1. PtPd₃Mn₄ in I4/mmm, no. 139, ε_[100] = -1.2%, uniaxial: DFT (PBEsol) mean atomic volume 14 Å³/atom
2. ordered Ta₀.₅Nb₀.₅N in Pmma, no. 51: DFT (r2SCAN) lattice parameter a 5.601 Å, lattice parameter b 2.959 Å, unit-cell parameter c 5.127 Å, calculated density 11.80 g/cm^3, mean nearest-neighbor separation 2.206 Å
3. Sn2PbSiO8 in Cmmm: PET-MAD-S 1.6+D3(BJ) (machine-learned potential) mean atomic volume 11 Å³/atom
4. CaIr₂B₂ in Fddd, no. 70, keeping the SrIr₂B₂ lattice: DFT (r2SCAN) mean nearest-neighbor separation 2.289 Å, ⟨dNN⟩ (Ca site, 24-fold coordination) 3.401 Å